DFT results

crystal & system & theory & remark & result \\
\hline
beta-Sn [1-10](111) STGB & - & r2SCAN meta-GGA & r2SCAN puts another bulk phase lower & largest interstitial void radius, measured to the nearest nucleus 2.65 Å \\
Σ51 (1 1 10)[1-10] symmetric tilt grain boundary in bcc Nb & - & r2SCAN meta-GGA & - & largest interstitial void radius, measured to the nearest nucleus 2.06 Å \\
Σ61 (650)[001] symmetric tilt grain boundary in fcc Cu & - & r2SCAN meta-GGA & a lower structure may exist; may depend on the cell's size & largest interstitial void radius, measured to the nearest nucleus 2.02 Å \\
fcc Ir Σ5 (670)/(9-20)[001] ATGB & - & r2SCAN meta-GGA & - & largest interstitial void radius, measured to the nearest nucleus 2.24 Å \\
the Σ13 (510)[001] symmetric tilt grain boundary in bcc Mo & - & r2SCAN meta-GGA & - & largest interstitial void radius, measured to the nearest nucleus 2.31 Å \\
Σ51 (551)[1-10] symmetric tilt grain boundary in bcc W & - & r2SCAN meta-GGA & may depend on the cell's size & largest interstitial void radius, measured to the nearest nucleus 2.11 Å \\
Σ3 (111)[1-10] symmetric tilt grain boundary in rock-salt ZrN & - & r2SCAN meta-GGA & - & largest interstitial void radius, measured to the nearest nucleus 1.99 Å \\
the asymmetric 58° grain boundary (5 -7 2 11)/(5 -3 -2 -1) in hcp Ru & - & r2SCAN meta-GGA & - & largest interstitial void radius (void center to nearest nucleus) 2.20 Å \\
Σ13 (431)[-111] symmetric tilt grain boundary in fluorite NiSi2 & - & r2SCAN meta-GGA & - & largest interstitial void radius, measured to the nearest nucleus 2.35 Å \\
the (123) twin boundary in C54 TiSi2 & with a the shortest axis and c the longest & r2SCAN meta-GGA & a lower structure may exist & largest interstitial void radius, measured to the nearest nucleus 2.51 Å \\
the (31-44) twin boundary in hcp Re & - & r2SCAN meta-GGA & may depend on the cell's size & largest interstitial void radius, measured to the nearest nucleus 2.04 Å \\
[001] symmetric tilt GB Σ13(510) of fcc-Ag & - & r2SCAN meta-GGA & - & largest interstitial void radius, measured to the nearest nucleus 2.30 Å \\
(433) twin interface in C11b-type MoSi2 & - & r2SCAN meta-GGA & - & largest interstitial void radius, measured to the nearest nucleus 2.04 Å \\
the Σ57 (227)[1-10] symmetric tilt grain boundary in fcc Rh & - & r2SCAN meta-GGA & - & largest interstitial void radius, measured to the nearest nucleus 2.11 Å \\
the (301)[010] symmetric tilt grain boundary in rutile TiO2 & - & r2SCAN meta-GGA & may depend on the cell's size & largest interstitial void radius, measured to the nearest nucleus 2.01 Å \\
Σ65 (11 3 0)[001] symmetric tilt grain boundary in bcc Ta & - & r2SCAN meta-GGA & - & largest interstitial void radius, measured to the nearest nucleus 2.34 Å \\
Σ43 (761)[-111] symmetric tilt grain boundary in diamond-cubic Si & - & r2SCAN meta-GGA & may depend on the cell's size & largest interstitial void radius, measured to the nearest nucleus 2.69 Å \\
Σ7 (111) twist grain boundary in fcc Au & - & r2SCAN meta-GGA & - & largest interstitial void radius, measured to the nearest nucleus 2.12 Å \\
Si-rich antiphase boundary on (1 1 1) with displacement vector 1/2[1 0 0] in fluorite CoSi2 & - & r2SCAN meta-GGA & - & largest interstitial void radius (void center to nearest nucleus) 2.30 Å \\
Σ5 (210)[001] symmetric tilt grain boundary in rutile SnO2 & - & r2SCAN meta-GGA & may depend on the cell's size & largest interstitial void radius, measured to the nearest nucleus 2.26 Å \\
the (101)[010] symmetric tilt grain boundary in C11b WSi2 & - & r2SCAN meta-GGA & - & largest interstitial void radius, measured to the nearest nucleus 2.15 Å \\
Σ3 (22-1)_1/(001)_2 ATGB (rotation axis [1-10]) in diamond-cubic C & - & r2SCAN meta-GGA & a lower structure may exist & largest interstitial void radius, measured to the nearest nucleus 1.90 Å \\
the (011) twin boundary in MnP-type NiSi & - & r2SCAN meta-GGA & - & largest interstitial void radius, measured to the nearest nucleus 1.95 Å \\
Σ7 (321) twin boundary in B20 CoSi & - & r2SCAN meta-GGA & r2SCAN probably overstates its magnetism & largest interstitial void radius, measured to the nearest nucleus 1.92 Å \\
Σ5 (210)[001] symmetric tilt grain boundary in rock-salt MgO & - & r2SCAN meta-GGA & - & largest interstitial void radius, measured to the nearest nucleus 2.44 Å \\
the Σ11 (441)/(-2-25)[1-10] asymmetric tilt grain boundary in CsCl-type IrAl & - & r2SCAN meta-GGA & - & largest interstitial void radius, measured to the nearest nucleus 2.08 Å \\
Σ15 (5-12)[11-2] symmetric tilt grain boundary in CsCl-type RuAl & - & r2SCAN meta-GGA & - & largest interstitial void radius, measured to the nearest nucleus 2.23 Å \\
Σ13 (31-40)[0001] symmetric tilt grain boundary in hcp Hf & - & r2SCAN meta-GGA & may depend on the cell's size; the boundary is a wide layer & largest interstitial void radius, measured to the nearest nucleus 2.23 Å \\
(11-23) twinning boundary in the WC-type phase of WC & - & r2SCAN meta-GGA & - & largest interstitial void radius, measured to the nearest nucleus 2.04 Å \\
(11-20)-twin boundary in WC-prototype TaN & - & r2SCAN meta-GGA & - & largest interstitial void radius, measured to the nearest nucleus 1.94 Å \\
the Σ3 (11-1)/(-1-15)[1-10] asymmetric tilt grain boundary in rock-salt HfN & - & r2SCAN meta-GGA & - & largest interstitial void radius, measured to the nearest nucleus 2.15 Å \\
Σ5 (210)[001] symmetric tilt grain boundary in CsCl-type RhAl & - & r2SCAN meta-GGA & - & largest interstitial void radius, measured to the nearest nucleus 2.11 Å \\